Simulation summary

Compound & Space group & Functional & Result \\
\hline
Y$_{2}$MgNiO$_{6}$ (yttrium magnesium nickel oxide) & P2$_{1}$/c & r2SCAN meta-GGA & ρ 5.56 g cm⁻³; signed distance to the hull of all other phases (positive above) -15 meV/atom; cohesive energy (E$_{coh}$) 6.01 eV per atom \\
K$_{3}$BeF$_{5}$ (potassium beryllium fluoride) & I4/mcm & GGA-PBEsol & ρ 2.72 g cm⁻³ \\
Ag$_{7}$ZnGa$_{7}$TcTe$_{4}$S$_{12}$ & P1 & r2SCAN meta-GGA & ρ 5.07 g cm⁻³; signed distance to the hull of all other phases (positive above) 113 meV/atom; cohesive energy (E$_{coh}$) 3.36 eV per atom \\
LaNd$_{3}$Ga$_{4}$O$_{12}$ (lanthanum neodymium gallium oxide) & Pm & r2SCAN meta-GGA & ρ 7.44 g cm⁻³; signed distance to the hull of all other phases (positive above) 2 meV/atom \\
CoNi3Pt2 & C2/m & r2SCAN meta-GGA & ρ 13.85 g cm⁻³; signed distance to the hull of all other phases (positive above) 45 meV/atom; cohesive energy (E$_{coh}$) 5.05 eV per atom; electronic DOS g(E$_{F}$) 0.82 per eV per atom \\
Cu$_{6}$MnHfSb$_{6}$F$_{42}$ & R$\bar{3}$ & r2SCANh & ρ 4.32 g cm⁻³; signed distance to the hull of all other phases (positive above) 89 meV/atom \\
Cd$_{31}$CmPTe$_{23}$S$_{8}$ & Cm & r2SCAN meta-GGA & ρ 5.57 g cm⁻³; signed distance to the hull of all other phases (positive above) 39 meV/atom; cohesive energy (E$_{coh}$) 2.44 eV per atom \\
GdNi3 & R-3m & r2SCAN meta-GGA & ρ 9.70 g cm⁻³; signed distance to the hull of all other phases (positive above) -4 meV/atom; cohesive energy (E$_{coh}$) 4.82 eV per atom; electronic DOS g(E$_{F}$) 0.73 per eV per atom \\